compound & system & theory & Wiberg bond order from Nb to ammonia & Wiberg bond order from Nb to oxo & lowest Wiberg bond order from Nb to hydroxide & highest Wiberg bond order from Nb to hydroxide & Wiberg bond order from Nb to water \\
\hline
aqueous [NbO(NH3)(OH)3(H2O)] & distorted octahedral, singlet & ωB97M-V/SMD//B3LYP-D4 with no outer waters & 0.32 & 1.83 & 0.73 & 0.79 & 0.17 \\